Computed values

| Crystal | Space group | Case | Theory | Remark | Result |
|---|---|---|---|---|---|
| reaction Nb(CH₃)₃Cl₂* → Nb(CH₃)₂Cl₂* + CH₃* on Si-terminated NbSi₂(101̄2) whose surface already holds 3.3 N(CH₃)₂ per nm² | - | simulation cell of 1.53 nm² in the surface plane | RPBE//rev-vdW-DF2 | the layer rearranges into a higher form than its reference, and a lower one may exist; the search may have missed a lower arrangement of the layer; the reactant is unbound in this method, so this means little | E_a from the adsorbed reactant 0.20 eV |
| sinoite (Si₂N₂O) | - | P–P complex (P_Si–P_Si), charge-state-specific ground-state geometry | DFT-r2SCAN | not checked against measurements | relaxation volume in charge state 0 -0.7 Å^3; dE_f/dε for biaxial strain in the (001) plane, tension positive, q = 0 -37 meV/%; dE_f/dε (uniaxial stress ∥ [100], tensile ε > 0, q = 0) 45 meV/% |
| AlH₃Cl* + NiCl* → AlH₂Cl* + NiHCl* on Ni₂Al₃(101̄1) (Al termination) | - | - | RPBE//rev-vdW-DF2 | - | E_TS − E_IS, with the reactants adsorbed separately as the initial state 0.55 eV |
| homogeneous gas-phase protolytic reaction between GeCl₄ and CH₃SH producing GeCl₃SCH₃ and HCl | - | - | CCSD(T)//ωB97X-D3(BJ) | - | 298 K reaction enthalpy 3.8 kJ mol⁻¹ |
| single In adatom at a close-packed step of Ta(110) | - | - | transition-state theory on r2SCAN+rVV10 with PBEsol's prefactor | this method missed its lab check on barriers; the program warned about an electronic state; the slab's magnetism may be an artefact | adatom jump rate per path on the terrace at 25 °C 8.5e+09 s⁻¹; adatom jump rate per path on the terrace at 100 °C 2.4e+10 s⁻¹ |
| ZnTe | - | Fe atom occupying a Zn lattice site (Fe_Zn), N↑ − N↓ equivalent to 4 μB at q = 0 and 3 μB at q = -1 | DFT-r2SCAN | such values missed their lab check | spectral width of the emission at T = 0 K (e⁻ capture, initial q = 0) 0.11 eV; emission linewidth at 0 K for hole capture by the -1 charge state 0.11 eV |
| ordered Hf₀.₅Zr₀.₅O₂ | Pc | Cr atom occupying a Hf lattice site (Cr_Hf), polar orthorhombic phase, Hf and Zr in alternate (001) planes, charge -1, spin 3/2, about C1 symmetry, nucleus: Hf with 7 O at 2.04 to 2.26 Å, 3.43 Å from the atom with the most spin | PBEsol on HSE06 geometries | - | net unpaired spin inside the atomic Voronoi polyhedron 0.003 electrons |
| ZrSi₂ | Cmcm | unsupported 3.22-nm-thick nanosheet with (010) faces, made, 21 atomic layers thick, Si surface and Zr subsurface layers 2.14 Å apart on each side before relaxation, [001] transport at 300 K, resolved by projection onto atom-centered spheres | DFT-r2SCAN | - | relative contribution of atomic layer 1 from the top (silicon) to the ballistic conductance 12.2 %; relative contribution of atomic layer 2 from the top (zirconium) to the ballistic conductance 10.9 %; relative contribution of atomic layer 3 from the top (silicon) to the ballistic conductance 1.7 %; relative contribution of atomic layer 4 from the top (silicon) to the ballistic conductance 1.3 %; relative contribution of atomic layer 5 from the top (zirconium) to the ballistic conductance 5.9 %; relative contribution of atomic layer 6 from the top (silicon) to the ballistic conductance 2.1 % |
| wurtzite GaN | P63mc | K on Ga's site, charge +1, spin 3/2, about Cs symmetry | PBEsol on HSE06 geometries | a state with opposed spins is lower; the ground state is unsure | net unpaired spin on all gallium atoms combined 0.00 electrons; net unpaired spin on all potassium atoms combined 0.11 electrons; net unpaired spin on all nitrogen atoms combined 2.89 electrons |
| wurtzite-type Al₀.₇₅Sc₀.₂₅N containing Si at 6.25% of cation sites and charge-balancing cation vacancies at 2.08% of cation sites | - | (0001) film, -1% biaxial strain, Al₃₂Sc₁₂Si₃N₄₈ SQS cell, homogeneous polarization switching via the h-BN-like structure | HSE06 on r2SCAN+rVV10 geometries | not checked against measurements | transition-state energy for polarization switching, relative to the initial polar state 348.6 meV per formula unit |
| beta-Ga₂O₃ | C2/m | C–Li complex (C_O–Li_Ga), charge +1, spin 1/2, on the Ga site with 6 O at a mean 2.00 Å and the O site with 4 Ga at a mean 2.01 Å, about Cs symmetry, nucleus: C with 2 O at 1.39 Å, 1 Ga at 2.01 Å and 1 Li at 2.11 Å, part of the defect and with the most spin | r2SCAN on HSE06 geometries | this charge is never the stable one | net unpaired spin inside the atomic Voronoi polyhedron 0.601 electrons |
| AlN(101̄0) with OH and H coadsorbed one per site on all first-layer Al and N atoms respectively | - | band of the Al-O stretch of OH bonded to Al (mixed with the bend of OH bonded to Al; motion of the slab's own bonds; 4 modes per cell) at the reacting site before the step O-H* + HfCl4 → O-HfCl3* + HCl, lateral cell size 0.9 nm² | r2SCAN+rVV10 | - | intensity-weighted ⟨ν̃_harm⟩ 793 1/cm; harmonic wavenumber ν̃ of the deuterated analogue (D instead of H) 800 1/cm |
| amorphous indium gallium oxide with an atomic In:Ga ratio of 1:5 | - | Ga atom (bonded to 4 O; 3.38 Å from the defect) at an O vacancy (charge +2; the missing O was bonded to 3 Ga; nearest metals Ga at 1.4 Å, Ga at 2.2 Å, Ga at 2.4 Å, Ga at 3.4 Å and Ga at 3.5 Å) | HSE06 on r2SCAN geometries | such values missed their lab check; a learned potential made the glass; the structure isn't a minimum in HSE06; includes a lasting rearrangement of the glass | ⁷¹Ga QCC (C_Q) 15.9 MHz |
| amorphous In-Ga-Zn oxide (In:Ga:Zn = 2:3:1) | - | Ga atom (bonded to 4 O at 1.84 to 1.94 Å), defect-free, quenched sample 5 | LAK on r2SCAN geometries | such values missed their lab check; a learned potential made the glass | ⁷¹Ga QCC (C_Q) 22.4 MHz |
| otherwise hydrogen-terminated Si(110) surface | - | band of the Si-H stretch of SiH bonded to Ge and two Si (one mode per cell) beside the reacting site before the step SiH2Cl2(g) → SiHCl2* + H* (at two bonded surface atoms (bare Ge and bare Ge)), lateral cell size 1.3 nm² | r2SCAN+rVV10 | - | harm. freq. 2129 1/cm; anharmonic frequency (Morse estimate) 2049 1/cm; harmonic wavenumber ν̃ of the deuterated analogue (D instead of H) 1531 1/cm |
| amorphous indium zinc oxide with an atomic In:Zn ratio of 5:1 | - | In atom (bonded to 5 O at 2.07 to 2.28 Å), defect-free, melt-quenched sample 7 | LAK on r2SCAN geometries | such values missed their lab check, which had only other elements; a learned potential made the glass | ¹¹⁵In quadrupolar coupling constant C_Q -264 MHz |